First-principles data

Calculations on HfSiO4 (#115) (at p = 5 GPa) with PBE yield a calculated minimum direct energy gap of 2.247 eV. With PBE, we obtain for MgSnN2 (#156) (at the lattice parameters of MgGeN2) a Voigt–Reuss–Hill shear modulus of 48.28 GPa, a Young's modulus (Voigt–Reuss–Hill average) of 135.0 GPa, a c11 of 316.4 GPa, a c12 of 195.9 GPa and a c13 of 161.0 GPa.